First-principles data

With harmonic transition-state theory on RPBE//rev-vdW-DF2, we obtain for the reaction Mo(C6H6)2* → Mo(cyclo[CCHCHCHCHCH])(C6H6)* + H* on Mo(110) precovered with 4.6 O per nm² (1.75 nm² surface supercell) (remark: any barrier to entering the layer is left out; may be too fast, as any rise to the separated fragments isn't counted) a log10 of the reactive uptake coefficient at 300 °C, excluding site blocking by the layer of -9.1. Calculations on an O atom (bonded to 1 In and 2 Zn at 1.91 to 2.09 Å) in amorphous In-Ga-Zn oxide (In:Ga:Zn = 1:1:2) (defect-free, quenched sample 3) with r2SCAN meta-GGA (remark: such values missed their lab check; a learned potential made the glass) yield a ¹⁷O quadrupole coupling constant (C_Q) of 4.51 MHz and an asymmetry parameter of the nuclear quadrupole interaction of 0.15. With RPBE//r²SCAN+rVV10, we obtain for the removal of one surface atom as H2O(g) on initially clean m-HfO2(-111) with an adsorbed HF density of 5.3 × 10¹⁴ cm⁻² (surface unit cell of 1.31 nm²) (remark: not checked against measurements; a rebuilt layer, which a real surface needn't reach; an upper bound) a removal energy at the easiest site found, with any ligands taken from the surface of 0.70 eV. With r²SCAN with a full core hole, we obtain for the mean spectrum of 32 random O atoms in In2O3 in the amorphous phase (without defects, with a broadening of 1 eV, energy calibration based on the measured peak position of ZnO) (remark: not checked against measurements; a learned potential made the glass) an O K-edge absorption cross section at the 1st of 2 peaks of 1.01 Mb and a σ_abs at O K-edge peak 2 of 2 of 0.74 Mb. With r2SCAN meta-GGA, we obtain for the Σ67 (972)[-111] symmetric tilt grain boundary in bcc W a minimum W-W distance of 2.51 Å. Calculations on the VN/Al0.67Sc0.33N/VN stack in short circuit ((0001)-oriented wurtzite film, V-terminated (111) electrodes) (single-domain film 8 cation planes thick, atomically sharp contacts, less abundant cation ordered in zigzag chains, rock-salt VN strained to match the film, interface at the head of the polarization vector) with r²SCAN+rVV10 (remark: not checked against measurements; an electrode reconstructed) yield an areal density of N(film)–V(electrode) contacts of 3.6 per nm², a shortest distance from a film nitrogen atom to an electrode vanadium atom of 2.64 Å, an average N(film)–V(electrode) contact distance of 2.64 Å, an areal density of Sc(film)–V(electrode) contacts of 25.3 per nm², a shortest distance from a film scandium atom to an electrode vanadium atom of 2.73 Å and an average Sc(film)–V(electrode) contact distance of 3.58 Å. With r²SCAN+rVV10, we obtain for a gain peak (mostly the Si-H stretch of SiH bonded to three Si) in the infrared difference spectrum (after less before, reacting groups only, field normal to the surface, 20 cm-1 line width) of the step N-H* + SiMe3(NMe2) → N-SiMe3* + HNMe2 on Si(100)-(2×1), with one NH2 and one H on each dimer, and every NH2 on the same side of the row (1.2 nm² cell) (remark: the product may have lower forms) a harmonic frequency of 2149 cm-1. Calculations on the initial uptake of tricarbonyl(2,3-dimethylbutadiene)ruthenium after the inhibitor (dimethylamino)trimethylsilane (100 Pa; a layer with a one-molecule gap in each cell wherever it stays) on bare Ru(0001) versus amorphous SiO2 with 4.1 OH per nm² (precursor at 10 Pa) with transition-state theory on rev-vdW-DF2//r²SCAN+rVV10 (no better than guessing on published processes) (remark: this method missed its lab check on sticking probabilities; first steps on ideal surfaces, not a film's selectivity; one patch of a glass that a learned potential made; the limits are for a further step that takes 1 s or no time; the slab has a lower form; this approach missed its lab check on selectivity; uptake on Ru(0001) may be too high; uptake on SiO2 is rough) yield a lower limit of log10 of the uptake-rate ratio Ru(0001)/SiO2 at 250 °C of 24.0 and an upper limit of the log10 uptake-rate ratio Ru(0001)/SiO2 at 250 °C of 26.3.